{"compound": "reaction Ti(N(CH3)2)2Cl2* + H* → Ti(N(CH3)2)Cl2* + HN(CH3)2* on Al-terminated γ-TiAl(110)", "method": "harmonic transition-state theory on r2SCAN+rVV10//rev-vdW-DF2", "remark": "the same calculation in rev-vdW-DF2 missed its lab check on barriers; the slab's lower magnetic state isn't used", "log10 k_fwd (s⁻¹ per site, unit coverages) at 200 °C": -2.6, "log10 k_fwd (s⁻¹ per site, unit coverages) at 300 °C": 0.6, "log10 k_fwd (s⁻¹ per site, unit coverages) at 400 °C": 2.7, "log10 of the backward rate constant in site⁻¹ s⁻¹ at 300 °C and unit coverages": 3.0}
{"compound": "Ni2B", "space_group": "I4/mcm", "system": "no grain boundaries, completely diffuse surface scattering, orientation average", "method": "PBEsol + a Boltzmann size-effect model", "remark": "not checked against measurements; its bulk resistivity comes from a calculation that missed its lab check", "295 K resistivity of a 5 nm-thick film [μΩ cm]": 16.8, "295 K resistivity of a 10 nm-thick film [μΩ cm]": 12.6, "295 K resistivity of a 20 nm-thick film [μΩ cm]": 10.4, "295 K resistivity of a 50 nm-thick film [μΩ cm]": 9.04}